DFT results

| compound | case | theory | remark | result |
|---|---|---|---|---|
| N at the Σ11(113)[1$\bar{1}$0] STGB in bcc Mo | interstitial, 1.01 solute atoms per nm² | LAK + Landauer transport | the same calculation in r2SCAN missed its lab check on pure metals' clean boundaries; may not be converged | segregation-induced change in GB specific resistance -0.039 fΩ m²; AR 0.871 fΩ m²; average probability of electron reflection 50.6 %; G/A (Landauer) 0.5808 ×10¹⁵ S/m² |
| Ti_Ru substitution at the Σ3 (111)[1$\bar{1}$0] STGB in CsCl-type RuAl | 6.49 solute atoms per nm² | PBEsol + Landauer transport | the same calculation in r2SCAN missed its lab check on pure metals' clean boundaries; may not be converged | segregation-induced change in GB specific resistance 3.02 fΩ m²; AR 4.52 fΩ m²; average probability of electron reflection 86.2 %; G/A (Landauer) 0.1908 ×10¹⁵ S/m² |
| Σ9 (221) symmetric tilt grain boundary about the [1$\bar{1}$0] axis in CsCl-type NiAl with Cu in place of Al | 1.35 solute atoms per nm² | r²SCAN + Landauer transport | this method missed its lab check on pure metals' clean boundaries; a lower structure may exist; may not be converged | segregation-induced change in GB specific resistance -0.010 fΩ m²; AR 1.11 fΩ m²; average probability of electron reflection 54.0 %; G/A (Landauer) 0.4871 ×10¹⁵ S/m² |
| high-Σ asymmetric grain boundary in fcc Ir (Σ75, 52.2°, planes (3 $\bar{4}$ 0)/(2 $\bar{1}$1 10)) with interstitial O | site ranked 16 of 132 from the most stable by a learned potential, 0.9 solute atoms per nm² | LAK + Landauer transport | the same calculation in r2SCAN missed its lab check on pure metals' clean boundaries | segregation-induced change in GB specific resistance 0.026 fΩ m²; AR 0.642 fΩ m²; electron reflection coefficient R (mean), (3 $\bar{4}$ 0) side incidence 56.4 %; electron reflection coefficient R (mean), (2 $\bar{1}$1 10) side incidence 55.7 %; G/A (Landauer) 0.8738 ×10¹⁵ S/m² |